Calculated properties

transition-state theory on optB88-vdW//r2SCAN+rVV10 gives tetrakis(dimethylamido)hafnium adsorbed on a full inhibitor layer of butylphosphonic acid (bound by BuPO3H2 + OH* → PC4H10O3* + H2O; 0.7 per nm²) on methylated amorphous SiO2 as a model for SiOCH, with 2.8 Si–CH3 nm⁻² and 1.4 OH nm⁻² (lateral cell area 1.45 nm², under 10 Pa of gas) (remark: not checked against measurements; one patch of a glass that a learned potential made; the slab may have a lower form; with estimated vibrations) a log10(equilibrium coverage) of the molecularly adsorbed species at 250 °C, as a fraction of sites and with reactions neglected of -5.9.